Crystal, Symmetry, Theory, Result
hexagonal La2NiPtP2 (lanthanum nickel platinum phosphide), P-6m2, r²SCAN, absorption of a small sphere in water (400 to 700 nm) 15 μm²/μm³; absorption of a small sphere in water (700 to 1350 nm) 6.4 μm²/μm³
Tl3Fe2S4, Pnma, r2SCAN shifted to the HSE06 gap, refractive index at 589 nm (along a) 3.04; refractive index at 589 nm (along b) 3.47; refractive index at 589 nm (along c) 3.10
rhombohedral Cu3TaTe3Se, R3m, r2SCAN+rVV10, bulk over shear modulus 1.54; longitudinal sound speed 3.24 km/s; transverse sound speed 1.91 km/s; mean sound speed 2.11 km/s; Debye temperature 216 K; minimum lattice thermal conductivity 0.46 W/(m K)
rhombohedral LiSr2InBr6 (lithium strontium indium bromide), R3, r2SCAN+rVV10, formation energy -1.9 eV/atom